Computed values

Within r²SCAN+U+rVV10, NaCrBr4 (space group C2/m) is found to have a μ_0M of 0.22 T.